First-principles data

[r²SCAN with independent particles and HSE06's gap] Rb(AsF3)(BF4) [P213], gap: HSE06, wavelength: 193, thickness: 500: variation of the optical absorption onset with polarisation = 0.00 eV, α(193 nm) = 0.00 per μm, IPA optical dielectric constant = 2.00, Abbe number V_d = 72.5
[r²SCAN with independent particles and HSE06's gap] tetragonal CuAlSn₂P₄ [I-4, no. 82], gap: HSE06, wavelength: 589, thickness: 100: variation of the optical absorption onset with polarisation = 0.09 eV, α(589 nm) = 6.10 per μm, maximum theoretical power conversion efficiency (PCE) of a solar absorber layer 100 nm thick = 19.5 %, IPA optical dielectric constant = 10.99
[r²SCAN with independent particles and HSE06's gap] NaB2AsO6 [R-3], gap: HSE06, wavelength: 589, thickness: 500: variation of the optical absorption onset with polarisation = 0.62 eV, α(589 nm) = 0.00 per μm, IPA optical dielectric constant = 2.92, Abbe number V_d = 59.2
[r²SCAN with independent particles and HSE06's gap] monoclinic Rb₆W₂MoO₁₂ [C2/m, no. 12], gap: HSE06, wavelength: 500, thickness: 500: variation of the optical absorption onset with polarisation = 0.01 eV, α(500 nm) = 0.00 per μm, IPA optical dielectric constant = 2.91, Abbe number V_d = 42.0
[r²SCAN with independent particles and HSE06's gap] hexagonal CsKSn₂P₂ [P6₃/mmc, no. 194]: variation of the optical absorption onset with polarisation = 0.99 eV
[r²SCAN+rVV10 with independent particles and HSE06's gap] orthorhombic ReTc₅Sn₂As₁₂ [Cmc2₁, no. 36], gap: HSE06, wavelength: 2000, thickness: 500: variation of the optical absorption onset with polarisation = 0.15 eV, α(2000 nm) = 0.00 per μm, maximum theoretical power conversion efficiency (PCE) of a solar absorber layer 500 nm thick = 25.5 %, IPA optical dielectric constant = 22.45
[r²SCAN+D4 with independent particles and HSE06's gap] AsSI [P21/c]: variation of the optical absorption onset with polarisation = 0.15 eV
[r²SCAN with independent particles and HSE06's gap] tetragonal Li₄Cd₃ZnP₄ [I-42m, no. 121], gap: HSE06, wavelength: 1550, thickness: 500: variation of the optical absorption onset with polarisation = 0.04 eV, α(1550 nm) = 0.00 per μm, maximum theoretical power conversion efficiency (PCE) of a solar absorber layer 500 nm thick = 27.9 %, IPA optical dielectric constant = 8.76
[r²SCAN with independent particles and HSE06's gap] tetragonal YTeCl [P4/nmm, no. 129], gap: HSE06, wavelength: 589, thickness: 500: variation of the optical absorption onset with polarisation = 0.45 eV, α(589 nm) = 2.87 per μm, maximum theoretical power conversion efficiency (PCE) of a solar absorber layer 500 nm thick = 24.5 %, IPA optical dielectric constant = 8.09
[r²SCAN with independent particles and HSE06's gap] monoclinic NaHg₂InO₄ [C2/m, no. 12], gap: HSE06, wavelength: 589, thickness: 500: variation of the optical absorption onset with polarisation = 0.68 eV, α(589 nm) = 0.00 per μm, maximum theoretical power conversion efficiency (PCE) of a solar absorber layer 500 nm thick = 2.7 %, IPA optical dielectric constant = 4.39, Abbe number V_d = 18.5